Calculated properties

Sr2MgMn2P2O2 (space group I-4m2) by r2SCAN -> mass density 4.29 g/cm³, energy relative to competing phases 196 meV atom⁻¹, E_coh 4.38 eV atom⁻¹, density of states at the Fermi level 0.16 per eV per atom
Li6AlCl9 (space group P-31m) by r2SCAN+rVV10 -> mass density 2.24 g/cm³, energy relative to competing phases 27 meV atom⁻¹, E_coh 3.62 eV atom⁻¹
CaNi3Se4 (space group Imm2, #44) by r2SCAN -> mass density 5.92 g/cm³, energy relative to competing phases 45 meV atom⁻¹, E_coh 4.07 eV atom⁻¹, density of states at the Fermi level 0.06 per eV per atom
BClK4N2 (space group P21/c, #14) by r2SCAN -> mass density 1.98 g/cm³, energy relative to competing phases 40 meV atom⁻¹, E_coh 3.50 eV atom⁻¹